Computed values

NbWTi2O8 (Pm); DFT-r2SCAN; D(E) averaged from about 0.4 eV below to about 0.4 eV above EF: 0.412 states/eV per atom
indium gallium zirconium selenide In7GaZrSe7 (P3m1, trigonal); r2SCAN+rVV10; D(E) averaged from about 0.4 eV below to about 0.4 eV above EF: 0.340 states/eV per atom
titanium niobium tungsten carbide TiNb5W2C4 (Pm, monoclinic), +1.6% uniaxial strain along [001]; AM05; D(E) averaged from about 0.4 eV below to about 0.4 eV above EF: 0.431 states/eV per atom; strain-induced change in total energy: 3.771 meV atom⁻¹; σ (uniaxial, tension positive): 5.856 GPa
Pb2Si4CGe5 (P3m1, trigonal), at 6 GPa; r2SCAN+rVV10; D(E) averaged from about 0.4 eV below to about 0.4 eV above EF: 0.335 states/eV per atom
HfNb3O8 (Immm); DFT-PBE; D(E) averaged from about 0.4 eV below to about 0.4 eV above EF: 0.552 states/eV per atom
Fe2AsO5 (Imma, orthorhombic); DFT-PBE (remark: doubtful); D(E) averaged from about 0.4 eV below to about 0.4 eV above EF: 0.261 states/eV per atom
MnFe2 intermetallic (C2/m, monoclinic), -2.4% uniaxial strain along [001]; DFT-PBEsol; D(E) averaged from about 0.4 eV below to about 0.4 eV above EF: 1.161 states/eV per atom; largest local magnetic moment (spin contribution): 1.334 μ_B; strain-induced change in total energy: 7.701 meV atom⁻¹; σ (uniaxial, tension positive): -9.954 GPa
skutterudite BaFe4Sb12; DFT-r2SCAN; D(E) averaged from about 0.4 eV below to about 0.4 eV above EF: 0.384 states/eV per atom; spin polarisation of the electronic states near the Fermi level: -86.51 %; largest local magnetic moment (spin contribution): 0.761 μ_B
NbWMo2S8 (P-6m2), at 1.5 GPa; GFN1-xTB (tight binding); D(E) averaged from about 0.4 eV below to about 0.4 eV above EF: 0.251 states/eV per atom
V5P4Br4 (Cm), +1% biaxial strain in the (001) plane; DFT-PBE; D(E) averaged from about 0.4 eV below to about 0.4 eV above EF: 0.592 states/eV per atom; strain-induced change in total energy: 0.905 meV atom⁻¹; mean in-plane stress σ∥ (positive = tensile): 0.854 GPa
hafnium zirconium tin telluride Hf2ZrSnTe8 (P2/m, monoclinic); DFT (LDA); D(E) averaged from about 0.4 eV below to about 0.4 eV above EF: 0.382 states/eV per atom
TaNbSeSTe2 (P3m1, trigonal), at 4 GPa; r2SCAN+D3(BJ); D(E) averaged from about 0.4 eV below to about 0.4 eV above EF: 0.707 states/eV per atom